Sr2ZnNBi (space group P21/m), (010) surface, 8.4 Å film | r²SCAN | ionization potential: 3.62 eV
tin fluoride (SnF$_3$) (space group Fm$\bar{3}$m), (001) facet, 13.0 Å thick | mTASK | ionization potential: 7.71 eV